BaTiP2S8 [P-3], +3% biaxial strain in the (0001) plane by r²SCAN+D3(BJ)-ATM → calculated direct gap Eg,dir 1.136 eV
ZnAg₂TiS₄ (zinc silver titanium sulfide) [I4̄] by DFT (r2SCAN) → hole conductivity effective mass (directional harmonic mean) 1.069 m_0
Ga₅AlP₆ (gallium aluminum phosphide) [C222] by DFT (r2SCAN) → density 3.825 g/cm3, mean nearest-neighbour (NN) spacing 2.362 Å, lattice parameter a 5.457 Å, length of lattice vector b 16.37 Å, c-axis lattice parameter 5.457 Å, average of the 4 shortest interatomic distances from the P site 2.363 Å
Ge2Sn5Si [Cmm2] by DFT (PBEsol) → volume per atom 31 Å³ per atom